Simulation summary

formula & space group & system & functional & calculated energy gap [eV] \\
\hline
RbMoBr6 & R-3m & - & DFT-HSE06 & 1.24 \\
Cd3Zn2Se2Te3 & R3m & [1-100]–[0001] shear strain: +2.25% & DFT-HSE06 & 1.21 \\